Calculated properties

bare rutile SnO2(110), ordered monolayer of the phosphonic acid C6H6F9O3P (R-PO(OH)2 → RPO3H* + H*, R = 1H,1H,2H,2H-perfluorohexyl, H* on a surface anion), 2.33 molecules per nm², 1 per cell by optB88-vdW on rev-vdW-DF2 geometries (remark: not checked against measurements; sensitive to the slab's thickness; protons moved, so the layer isn't quite the equation's product) -> SAM formation energy per molecule vs the unfunctionalized surface and gas-phase precursor (negative if exothermic) -4.53 eV